First-principles data

Compound  System  Method  Remark  O-N bond length [Å]  Highest harmonic wavenumber of the defect's atoms, with the host held [cm-1]  Bader charge of that O [e]  Bader charge of that N [e]
N dopant at the O site of amorphous In-Zn-O with cation ratio In:Zn = 1:1  charge +1, as N bonded to an O, with O bonded to In at 2.12 Å, In at 2.26 Å, and N bonded to Zn at 1.96 Å, In at 2.14 Å, Zn at 2.15 Å  r2SCAN  a learned potential made the glass  1.513  743  -0.89  -0.80
nitrogen-on-oxygen substitutional defect in amorphous indium-gallium-zinc oxide (In:Ga:Zn molar ratio of 1:2:1)  charge +1, as N bonded to an O, with O bonded to Zn at 2.02 Å, In at 2.11 Å, and N bonded to Ga at 1.95 Å, Ga at 2.06 Å, Zn at 2.08 Å  r2SCAN  a learned potential made the glass  1.514  821  -0.89  -0.92
nitrogen-on-oxygen substitutional defect in amorphous indium-gallium-zinc oxide (In:Ga:Zn molar ratio of 4:1:1)  charge +1, as N bonded to an O, with O bonded to In at 2.20 Å, In at 2.43 Å, and N bonded to In at 2.15 Å, In at 2.20 Å, In at 2.21 Å  r2SCAN  a learned potential made the glass  1.473  802  -0.86  -0.83
nitrogen incorporated in place of oxygen in a low-density amorphous InGaZnO4 network (mass density 5.53 g/cm³)  charge +1, as N bonded to an O, with O bonded to Zn at 2.02 Å, Zn at 2.03 Å, Zn at 2.33 Å, and N bonded to Ga at 2.06 Å, In at 2.14 Å, In at 2.18 Å  r2SCAN  a learned potential made the glass  1.557  707  -0.90  -0.91
N on O's site in amorphous In-Ga-Zn oxide (In:Ga:Zn = 1:3:2)  charge +1, as N bonded to an O, with O bonded to Ga at 1.86 Å, Zn at 2.04 Å, and N bonded to Ga at 1.95 Å, Zn at 1.99 Å, In at 2.27 Å  r2SCAN  a learned potential made the glass  1.558  719  -0.93  -0.90
N dopant at the O site of amorphous In-Zn-O with cation ratio In:Zn = 5:1  charge +1, as N bonded to an O, with O bonded to Zn at 2.06 Å, In at 2.30 Å, In at 2.44 Å, In at 2.61 Å, and N bonded to Zn at 1.97 Å, In at 2.21 Å, In at 2.43 Å  r2SCAN  a learned potential made the glass  1.613  640  -0.92  -0.93
N on O's site in amorphous In-Ga oxide (In:Ga = 1:2)  charge +1, as N bonded to an O, with O bonded to Ga at 1.85 Å, Ga at 2.22 Å, and N bonded to Ga at 1.95 Å, Ga at 1.98 Å, Ga at 2.08 Å  r2SCAN  a learned potential made the glass  1.522  814  -0.90  -0.97
N on O's site in amorphous Ga-Zn oxide (Ga:Zn = 1:5)  charge +1, as N bonded to an O, with O bonded to Zn at 1.99 Å, Zn at 2.07 Å, Zn at 2.11 Å, and N bonded to Zn at 1.92 Å, Zn at 1.93 Å, Zn at 2.04 Å  r2SCAN  a learned potential made the glass  1.550  717  -0.90  -0.85